Calculated properties

Ta₄GeB (space group P4/mcc); r²SCAN; average volume of tantalum atoms by Bader partitioning: 15.6 Å³; average volume of germanium atoms by Bader partitioning: 17.0 Å³; average volume of boron atoms by Bader partitioning: 11.2 Å³
lithium lanthanum tungstate (space group P-1); r²SCAN; volume per atom: 13 Å³ per atom
Tc₂NaK₃O₈ (space group C2/m); r²SCAN; average technetium spin moment with its induced spin polarisation included: 0.99 μ_B
Sn₂PtSrGe (space group I4mm); r²SCAN; G: 32.3 GPa; Young's modulus of elasticity: 84.6 GPa; Poisson's ratio ν: 0.31; ρ: 8.14 g/cm^3; bulk modulus B: 74.8 GPa; universal anisotropy: 0.06
IrCo (space group P2/m); r²SCAN; plasma frequency: 3.57 eV; Fermi-surface rms average of vF: 2.44 ×10⁵ m/s; product of resistivity and mean free path: 10.5 ×10⁻¹⁶ Ω m²; lowest plasma frequency ωp: 2.25 eV; maximum plasma frequency: 5.25 eV; best-axis ρλ: 5.32 ×10⁻¹⁶ Ω m²
EuHfB₂O₆ (space group R-3); r²SCAN; formation enthalpy: -3.2 eV/atom
Ga₂Ta₃Hf (space group Fmm2); r²SCAN; CIELAB lightness L*: 76; CIELAB a*: 2; b*: 0.00; CIELAB chroma: 2
Rb3Bi2UTe6 (space group C2/m); r2SCAN+rVV10; calculated band gap: 0.6 eV
In₂Ni₄GdLa (space group Pmm2); r²SCAN; plasma frequency: 3.57 eV; Fermi-surface rms average of vF: 4.40 ×10⁵ m/s; product of resistivity and mean free path: 18.2 ×10⁻¹⁶ Ω m²; lowest plasma frequency ωp: 3.19 eV; maximum plasma frequency: 3.97 eV; best-axis ρλ: 14.9 ×10⁻¹⁶ Ω m²
Co₃Rb₂S₄ (space group Ibam); r²SCAN; occupation n_4p per Rb atom: 6.0; Rb 4p-band center vs. VBM (occupied states): -11.41 eV; occupation n_3d per Co atom: 7.5; Co 3d-band center vs. VBM (occupied states): -2.42 eV; occupation n_3p per S atom: 5.0; S 3p-band center vs. VBM (occupied states): -3.24 eV
Nb6PtAl (space group Pm-3); r²SCAN; cohesive energy Ec including the spin-orbit interaction: 6.22 eV/atom
LaBiSnO6 (space group P-31c); HSE; calculated band gap: 3.6 eV
Rh₂ErSi₂ (space group I4/mmm); r²SCAN; G: 96.2 GPa; Young's modulus of elasticity: 243 GPa; Poisson's ratio ν: 0.26; ρ: 8.91 g/cm^3; bulk modulus B: 171 GPa; universal anisotropy: 0.23
TlRbCO₃ (space group C2/m); r²SCAN; occupation n_2p per C atom: 1.4; C 2p-band center vs. VBM (occupied states): -5.81 eV; occupation n_2p per O atom: 4.8; O 2p-band center vs. VBM (occupied states): -3.00 eV
C9H20LiN3O2S (space group P-1); r2SCAN+rVV10; volume per atom: 9 Å³ per atom
CrCdKCl₆ (space group P-31c); r2SCAN+U+rVV10; magnetic moment per atom: 0.0 μB/atom
RuCoCaB₂ (space group I-4m2); r²SCAN; volume per atom: 14 Å³ per atom
GaRh₂Y₆ (space group Immm); r²SCAN; formation enthalpy: -0.6 eV/atom
Ru₄TaHf₅ (space group P4/mmm); r²SCAN; Hf 5d PDOS at EF (states/eV/Hf atom): 0.34; Ta 5d PDOS at EF (states/eV/Ta atom): 0.80; Ru 4d PDOS at EF (states/eV/Ru atom): 0.15
Rh₃LaSi₂ (space group Imma); r²SCAN; G: 93.6 GPa; Young's modulus of elasticity: 239 GPa; Poisson's ratio ν: 0.27; ρ: 8.49 g/cm^3; bulk modulus B: 175 GPa; universal anisotropy: 0.18
Ra2BrCl3 (space group P-4m2); r2SCAN+rVV10; occupation n_4p per Br atom: 5.8; Br 4p-band center vs. VBM (occupied states): -0.67 eV; occupation n_3p per Cl atom: 5.8; Cl 3p-band center vs. VBM (occupied states): -1.07 eV
CoZnSr₃O₆ (space group C2/c); r2SCAN+U; asymptotic Curie temperature: -1.4 K
Sn₄RhNi (space group P4/mmm); r²SCAN; average volume of nickel atoms by Bader partitioning: 15.4 Å³; average volume of rhodium atoms by Bader partitioning: 20.6 Å³; average volume of tin atoms by Bader partitioning: 21.9 Å³
In₃PdRu₂Sc₃ (space group P-62m); r²SCAN; occupation n_3d per Sc atom: 1.7; occupied Sc 3d band centre relative to EF: -1.80 eV; occupation n_4d per Ru atom: 7.6; occupied Ru 4d band centre relative to EF: -1.72 eV; occupation n_4d per Pd atom: 9.3; occupied Pd 4d band centre relative to EF: -3.51 eV